Compound, Symmetry, Case, Functional, Remark, Result, experimental value
SnPt3S8, P2/m, -, HSE12s, -, calculated smallest direct gap 2.187 eV; hole mass (harmonic mean over directions) 1.305 m_e, -
Mg2NiO3, P-3m1, "(11-20) surface plane, 6.0 Å film", r²SCAN+rVV10, -, magnetic moment 0.33 μB/atom, -
Ba2PdPt3Zn4, P-4m2, "Zn_Pt (q = 0) center (4-fold site), 30-atom cell", HSE, -, density of states within about 0.4 eV of the Fermi level 0.294 states/eV per atom, -
HfN2Ti, I41/amd, "V_N (q = 0) center, 32-atom cell", r²SCAN, -, density of states within about 0.4 eV of the Fermi level 0.389 states/eV per atom, -
Cu3Pd, P63/mmc, -, BEEF-vdW, -, density of states within about 0.2 eV of the Fermi level 0.332 states/eV per atom, -
Li2O3Ta, C2/m, "(010) surface plane, 4.4 Å film", GGA-PBEsol, -, calculated band gap 1.82 eV, -
antiperovskite Co3CuN, -, "C_N center, 1 in 8", r²SCAN+rVV10, -, substitution energy 0.81 eV, -
As2Pd7Sc, I4/mmm, "(100) surface plane, 4.0 Å film", r²SCAN, -, mean distance to the nearest neighbour 2.500 Å; distance between the film's outermost nuclei 2.145 Å; shortest distance between two atoms 2.452 Å, -
L21 GaNi2Ta, -, -, SCAN+rVV10, doubtful: it includes the strain energy of another functional's geometry, formation energy -0.40 eV/atom, -
MnFePdNi, P3m1, "Pt substituting for Ni, 25% Pt", GGA-PBEsol, doubtful, density of states within about 0.4 eV of the Fermi level 1.131 states/eV per atom; spin polarisation near the Fermi level 1.03 %; net spin moment of the cell 0.792 μB; largest spin moment on one atom 1.721 μB, -
MgRh5Zn4, P4/mmm, -, BLYP, doubtful: it includes the strain energy of another functional's geometry, formation energy -0.39 eV/atom, -
Al4As5Ga2Sb, Cm, "S_As center (site 2 of 5), 1 in 15", PET-MAD-S 1.6 (machine-learned potential), -, substitution energy -0.50 eV, -
RbLiSnCl6, P312, -, AM05, -, formation energy -1.45 eV/atom, -
germanium disulfide (GeS2), I-42d, -, HSE, -, calculated widest gap near the Fermi level 3.785 eV; calculated gap between filled and empty levels 3.785 eV, "GeS2 (amorphous): optical gap 3.07 eV (298 K, Tauc gap)"
AlB2LuO6, R-3, "Sn_Al center, 1 in 4", r²SCAN, -, lattice constant a 4.731 Å; lattice constant c 15.41 Å; mean distance from the doped site to its 6 nearest neighbours 2.178 Å; change in volume per atom 5.057 %, -
Pb2S3Sn, -, "slab cut parallel to the (100) plane, about 8 Å thick ({110} on the underlying cubic axes)", LDA+U, -, electron affinity 3.71 eV, -